Computed values

Formula & Symmetry & System & Functional & Result \\
\hline
ferroelectric LiTaO₃ & R3c & gadolinium-on-tantalum substitution & DD-RSH-CAM & shortest Gd–O bond length, q = -2 2.18 Å; displacement of Gd from the lattice site in charge state -2 0.05 Å \\
wurtzite BeO & P63mc & Gd on Be's site & DFT-HSE06 & shortest Gd–O bond length, q = -2 2.12 Å; displacement of Gd from the lattice site in charge state -2 0.41 Å; shortest Gd–O bond length, q = -3 2.14 Å; displacement of Gd from the lattice site in charge state -3 0.41 Å \\